Calculated properties

theta-alumina, point defect N_O, charge +2, spin 1/2, on the O site with 3 Al at a mean 1.83 Å, about C1 symmetry, nucleus: Al with 5 O at 1.85 to 2.01 Å and 1 N at 2.08 Å, 2.08 Å from the atom with the most spin; DFT-HSE06; ²⁷Al quadrupolar coupling constant: -2.70 MHz; asymmetry parameter of the electric-field-gradient (EFG) tensor: 0.58; net unpaired spin inside the atomic Voronoi polyhedron: -0.001 electrons; PAW-sphere s spin population of the atom: -0.002 electrons; p-orbital spin population in the atom's PAW sphere: -0.002 electrons; d-orbital spin population in the atom's PAW sphere: 0.001 electrons